DFT results

* GaN, Sc_Ga-N_i associate, charge 0, spin 1/2, about C1 symmetry, nucleus: Ga with 4 N at 1.91 to 1.96 Å, 4.39 Å from the atom with the most spin: HSE (remark: the isotropic part lacks core polarization) ⁶⁹Ga principal hyperfine coupling constant (smallest in magnitude) 9.77 MHz, ⁶⁹Ga A-tensor eigenvalue of intermediate magnitude 9.81 MHz, largest-magnitude principal value of the ⁶⁹Ga hyperfine tensor 14.1 MHz